compound, space group, case, functional, theoretical band gap [eV], experiment
BN, Fm-3m, -, DFT-LDA, 1.6, "BN (hexagonal, P63/mmc): band gap = 5.8 eV (298 K)"
Y3ScO6, P3m1, on the lattice of La3ScO6, HSEsol, 4.9, -
O₆RuSr₂Ti, "P4/mbm, no. 127", +2% equibiaxial strain in (001), r2SCAN meta-GGA, 0.0, -
HfZrTiN3, P3m1, +2.4% biaxial strain in the (0001) plane, DFT-LDA, 0.0, -
Mg3HgSTe3, P3m1, -, DFT (PBEsol), 0.6, -
D022 titanium trialuminide, -, at a pressure of 4.5 GPa, DFT-LDA, 0.0, "TiAl3 (phase not stated) at ambient pressure: band gap = 0 eV (metallic, no gap)"
germanium monoselenide, -, "2D form, in-plane ε_xx = ε_yy = -1%", HSE06 hybrid DFT, 3.0, -
ScGe2SbTe5, P3m1, -, HSE06 hybrid DFT, 0.6, -
AuBiNCl, R3m, -, r²SCAN+rVV10, 0.3, -
In2GaAlO6, R3, -, revPBE, 2.3, -
ordered TiSe₀.₅S₀.₅, "Imm2, no. 44", -0.75% equibiaxial strain in (100), GFN1-xTB (tight binding), 0.0, -
IrO₃Ti, "R3c, no. 161", -, DFT-LDA, 0.0, -